Crystal, Symmetry, System, Theory, Remark, Substitution energy [eV]
BeAl2SiN4, I-42m, "Pb_Al defect, sublattice concentration 1/16", HSE06, doubtful: it includes the strain energy of another functional's geometry, 8.19
Ca3YAu4, Im-3m, "Mg_Ca defect, sublattice concentration 1/12", HSE06, -, 0.50
Li2BaSiSSe3, Cm, "Br_Se defect (site 1 of 2), sublattice concentration 1/12", MACE-MPA-0 (machine-learned potential), -, 0.29
Zr5ZnSn3, P6_3/mcm, "In_Sn defect, sublattice concentration 1/12", WC, doubtful: it includes the strain energy of another functional's geometry, 0.91
LaY3Ag2, P4/mmm, "Ca_Y defect (8-fold site), sublattice concentration 1/12", PET-OMat-S (machine-learned potential), -, 0.04
U2PdS4, Fdd2, "Cu_Pd defect, sublattice concentration 1/4", GGA-PBEsol, -, 0.64
Pd13Cu3, Amm2, "Li_Pd defect (site 3 of 7), sublattice concentration 1/26", r2SCAN+rVV10, doubtful: it includes the strain energy of another functional's geometry, -0.91
YScAl4, F-43m, "Mg_Sc defect, sublattice concentration 1/8", AM05, doubtful: it includes the strain energy of another functional's geometry, 1.42
Ir3Si, I4/mcm, "Hf substituting for Ir (13-fold site), 1 in 24", GGA-PBEsol, -, -1.27
Y3Ni2AuIn3, P31m, "La_Y defect, sublattice concentration 1/9", r²SCAN, -, 0.17
Sn3Ge5, Fmm2, "Si_Ge defect (site 2 of 3), sublattice concentration 1/20", r2SCAN+SOC, doubtful: it includes the strain energy of another functional's geometry, 0.19
Hf3PTe3, P21/m, "Se substituting for Te (4-fold site), 1 in 12", HSE06, -, -0.69